Calculated properties

The tungsten interstitial (W_i) in baddeleyite-type hafnium oxide (net spin moment: 0 μB for charge +6, 1 μB for charge +5) was studied in HSE06 (remark: an unsure charge correction; such energies were too low in their lab check), where its vertical emission energy if radiative (electron capture at charge +6) equals 3.80 eV and its vertical photoionization energy (electron release from charge +5) equals 5.68 eV.